Computed values

4H-SiC [P63mc], Mg on Si's site next to vanadium (V, which isn't a vacancy) on Si's site, 4H polytype, charge 0, spin 1/2, on the hexagonal site of Si and the quasi-cubic site of Si, about C1 symmetry; hybrid DFT (HSE06); net spin on all the C atoms: 0.93 electrons; net spin on all the Mg atoms: 0.05 electrons; net spin on all the Si atoms: 0.02 electrons; net spin on all the V atoms: 0.00 electrons